{"formula": "HfO₂:Dy (6.25 cat%) in the monoclinic P21/c phase with compensating V_O on 1.56% of sites", "case": "relaxed lattice parameters and positions (zero stress), one Hf₃₀Dy₂O₆₃ SQS, no configurational averaging", "xc": "r2SCAN+rVV10", "effective coordination number of Dy": 6.8, "mean bond length of Dy [Å]": 2.272, "effective coordination number of Hf": 6.6, "mean bond length of Hf [Å]": 2.123, "effective coordination number of O": 3.4, "mean bond length of O [Å]": 2.130}